| Compound | Symmetry | Case | Method | Close anti-site pair energy [eV] |
|---|---|---|---|---|
| GeSeS | P2_1/c, #14 | one sulfur and one selenium atom with their lattice sites swapped, charge: 0 | r²SCAN+rVV10 | 0.05 |
| AlTiN2 | P4/mmm, #123 | one aluminum and one titanium atom with their lattice sites swapped, charge: 0 | DFT (r2SCAN) | -1.42 |